First-principles data

| Crystal | Symmetry | Method | Remark | Highest zone-center phonon frequency [cm-1] |
|---|---|---|---|---|
| Cu2HgGeSeS2Te | Cm | PET-OMAD-S (machine-learned potential) | without LO-TO splitting | 316 |
| Sn$_{2}$LiCa$_{4}$ | No. 166 | PET-OMat-S (machine-learned potential) | without LO-TO splitting | 243 |
| AuLaO$_{2}$ | No. 13 | PBEsol | without LO-TO splitting | 551 |
| GaZr$_{2}$B | No. 166 | PBEsol | without LO-TO splitting | 504 |
| AuNa$_{2}$Rb$_{2}$Br$_{2}$Cl | No. 10 | PET-OMat-S (machine-learned potential) | without LO-TO splitting | 152 |
| Fr2PdF5 | P4/mmm | PET-MAD-S 1.6 (machine-learned potential) | without LO-TO splitting | 515 |
| BiNiAu$_{5}$ | No. 123 | PBEsol | without LO-TO splitting | 165 |
| GaNi$_{2}$Na | No. 194 | r2SCAN | without LO-TO splitting | 289 |
| IrNTe | P21/c | PBEsol | without LO-TO splitting | 575 |
| HfS$_{5}$ | No. 63 | MACE-MPA-0+D3(BJ) (machine-learned potential) | without LO-TO splitting | 524 |
| TiGe | Cmmm | HSE06 | without LO-TO splitting | 298 |
| PbCa$_{2}$Ba | No. 63 | PBEsol | without LO-TO splitting | 173 |
| FeK$_{2}$Se$_{2}$O$_{6}$ | No. 166 | r2SCAN | without LO-TO splitting | 797 |
| CuAl3As2Te2 | P-4m2 | PET-OMat-S (machine-learned potential) | without LO-TO splitting | 364 |
| NpSbS | No. 129 | HSE06 | doubtful; without LO-TO splitting | 246 |
| LuSrF$_{5}$ | No. 71 | PET-MAD-S 1.6 (machine-learned potential) | without LO-TO splitting | 511 |